Calculated properties

| Formula | Space group | Case | Functional | Percentage ratio of third-order to harmonic forces under classical thermal sampling | 100 × τ_4ph⁻¹/τ_total⁻¹ for heat-carrying modes | Percent of lattice heat conduction due to interband phonon tunneling |
|---|---|---|---|---|---|---|
| orthorhombic Ag5 B1 S4 | Pmmn | at T = 300 K | DFT-r2SCAN | 22 | 20 | 40 |
| monoclinic Ca3 Li4 N6 Si2 | C2/m | at T = 600 K | DFT-r2SCAN | 22 | 16 | 31 |
| Ga2Si2O7 | P21/c | at 300 K | DFT-r2SCAN | 13 | 6 | 4 |
| tetragonal Ba1 Nb7 O9 | P4/mmm | at T = 300 K | DFT-r2SCAN | 14 | 8 | 2 |
| Cd2Sn2Sb3P | C2 | at 300 K | r2SCAN+rVV10 | 19 | 16 | 1 |
| monoclinic Al2 P4 Sr3 | C2/c | at T = 300 K | DFT-r2SCAN | 18 | 8 | 7 |
| tetragonal Al3 Cu1 P2 Se2 | P-4m2 | at T = 300 K | DFT-r2SCAN | 18 | 13 | 1 |
| monoclinic Cu2 Ge1 Hg1 S3 Te1 | Cm | at T = 300 K | DFT-r2SCAN | 23 | 30 | 8 |
| monoclinic Ag1 Cd1 Ga1 Te3 | Cm | at T = 300 K | r2SCAN+rVV10 | 23 | 30 | 4 |
| BiI3 | P-31m | at 300 K | r2SCAN+rVV10 | 23 | 14 | 14 |
| bismuthinite (bismuth(III) sulfide) | Pnma | at T = 300 K | r2SCAN+rVV10 | 18 | 9 | 17 |
| ilmenite magnesium metastannate | - | at T = 600 K | DFT-r2SCAN | 19 | 7 | 8 |
| Ho2Si2O7 | Pnma | at 300 K | DFT-r2SCAN | 13 | 4 | 6 |
| Ba6SrZr(BO3)6 | R-3 | at 300 K | DFT-r2SCAN | 14 | 9 | 22 |
| tetragonal Ba1 Ge1 P2 | I-42d | at T = 600 K | r2SCAN+rVV10 | 27 | 22 | 20 |
| orthorhombic lithium zinc germanate (Li2ZnGeO4) | Pmn21 | at T = 300 K | DFT-r2SCAN | 18 | 5 | 1 |